SevenNet-l3i5 (machine-learned potential) gives BiCs₂OF₅ in I4mm a volume per atom of 24.2 Å³/atom. HSEsol predicts that MnSr₂O₃ in Immm has a near-Fermi-level density of states (DOS, window half-width ≈ 0.2 eV) of 0.091 states/eV per atom, a spin polarization around the Fermi energy of 36.32 % and a largest single-site spin moment (m_max) of 3.037 μB. optB86b-vdW predicts that MgSrBa₂ in Cmmm has a near-Fermi-level density of states (DOS, window half-width ≈ 0.4 eV) of 1.322 states/eV per atom. r2SCAN meta-GGA predicts that TiSrSb in I4/mmm (remark: doubtful: a missing or small moment may come from starting with too little spin, or none) has a crystallographic density D_x of 5.140 g/cm3, a mean NN distance of 3.028 Å, an a-axis lattice constant of 4.382 Å, a lattice parameter c of 17.31 Å and an average distance from the Ti site to its 8 nearest neighbors of 3.006 Å. DFT-LDA predicts that ordered InAsS₀.₅Te₂.₅ in R3m has a volume per atom of 26.8 Å³/atom. DFT (PBEsol) gives Zn₂Pt₂CuLa in Cccm a bulk modulus B_0 of 141 GPa. HSE06 hybrid DFT gives LiO₈ in C2 (remark: doubtful: it relaxed to a cell whose proportions differ from the given one's by over 8%) a heat of formation of 0.11 eV per atom. HLE17 gives ordered In₀.₆Ga₀.₂Al₀.₂Sb in Imm2 a calculated band gap of 0.00 eV. In experiments on ZrAl3 (tetragonal, I4/mmm), the band gap is 0 eV (a metal, no gap). HSE06 hybrid DFT predicts that D022 zirconium trialuminide has a calculated band gap of 0.00 eV. r2SCAN meta-GGA predicts that Cu₅Ag in P4/mmm ([110] axis strained uniaxially by +1.5%) has a mean lateral strain ε_lat of -0.634 %. HSE06 hybrid DFT predicts that Al₄Cu₄Mo₃V in I4mm (at a pressure of 8 GPa) has a calculated band gap of 0.00 eV. HSE06 hybrid DFT gives CaAg2Ge2 in I4/mmm (-2% uniaxial strain along [110]) a near-Fermi-level density of states (DOS, window half-width ≈ 0.2 eV) of 0.265 states/eV per atom, an energy relative to the unstrained structure of 1.976 meV/atom and an applied uniaxial stress (σ > 0 for tension) of -1.483 GPa.